DFT results

r2SCAN+SOC predicts that ThNa2As2 (P-3m1) (-1.2% isotropic strain within the (11-20) plane) has an energy relative to the unstrained cell of 2.247 meV/atom and a mean in-plane stress, positive in tension of -1.160 GPa.

LDA predicts that Al4CdP4Te (R3m) (uniaxially strained by -1% along [11-20]) has an energy relative to the unstrained cell of 0.754 meV/atom and a uniaxial stress, positive in tension of -1.051 GPa.

MACE-MPA-0 (machine-learned potential) gives Zr3SiSe (Cmcm) (+1.6% isotropic strain within the (001) plane) an energy relative to the unstrained cell of 4.291 meV/atom and a mean in-plane stress, positive in tension of 1.995 GPa.

LDA gives MgBeGe2P4 (I-4) (-2.4% biaxial strain in the (001) plane) an energy relative to the unstrained cell of 8.906 meV/atom and a mean in-plane stress, positive in tension of -3.178 GPa.

MACE-MPA-0 (machine-learned potential) gives ordered In0.5Ga0.5Te (I4/mcm) (uniaxially strained by -0.5% along [100]) an energy relative to the unstrained cell of 0.058 meV/atom and a uniaxial stress, positive in tension of -0.118 GPa.

PET-OMat-S+D3(BJ) (machine-learned potential) predicts that Al2In2P3As (R3m) (uniaxially strained by +2% along [0001]) has an energy relative to the unstrained cell of 3.347 meV/atom and a uniaxial stress, positive in tension of 2.346 GPa.

r2SCAN+D4 predicts that Rb4HClBr2 (P2/m) (uniaxially strained by -3% along [001]) has an energy relative to the unstrained cell of 1.495 meV/atom and a uniaxial stress, positive in tension of -0.419 GPa.

PBEsol+D3(BJ) gives AlN (aluminum nitride) (uniaxially strained by +0.5% along [0001]) an energy relative to the unstrained cell of 0.184 meV/atom and a uniaxial stress, positive in tension of 1.560 GPa.

PET-OMat-S (machine-learned potential) predicts that ordered Mg0.5Zn0.5O (P-4m2) (+2% (001) biaxial strain, out-of-plane dimension fixed) has an energy relative to the unstrained cell of 7.672 meV/atom and a mean in-plane stress, positive in tension of 4.788 GPa.

r²SCAN predicts that B1 tantalum carbide (uniaxially strained by +4.5% along [110]) (remark: doubtful) has an energy relative to the unstrained cell of 31.36 meV/atom.

PET-OMAD-S (machine-learned potential) gives Mg2CdZnTe4 (P-4m2) (+1% biaxial strain in the (110) plane) an energy relative to the unstrained cell of 0.789 meV/atom and a mean in-plane stress, positive in tension of 0.395 GPa.

r²SCAN predicts that AlBN2 (Pmn21) (-0.5% isotropic strain within the (001) plane) has an energy relative to the unstrained cell of 0.891 meV/atom and a mean in-plane stress, positive in tension of -3.163 GPa.

SevenNet-l3i5 (machine-learned potential) gives Cr2NbC2 (R-3m) (uniaxially strained by -0.75% along [1-100]) an energy relative to the unstrained cell of 0.368 meV/atom and a uniaxial stress, positive in tension of -1.499 GPa.

PET-OMat-S (machine-learned potential) gives ordered Ga0.6In0.4Bi (I-4m2) (+0.8% isotropic strain within the (100) plane) an energy relative to the unstrained cell of 0.855 meV/atom and a mean in-plane stress, positive in tension of 0.466 GPa.

Tersoff (force field) predicts that zinc blende Si0.5Ge0.5 (+2.4% isotropic strain within the (110) plane) has an energy relative to the unstrained cell of 13.87 meV/atom and a mean in-plane stress, positive in tension of 4.188 GPa.

rVV10 predicts that SbS2 (C2/m) (+0.5% biaxial strain in the (001) plane) has an energy relative to the unstrained cell of 0.301 meV/atom and a mean in-plane stress, positive in tension of 0.391 GPa.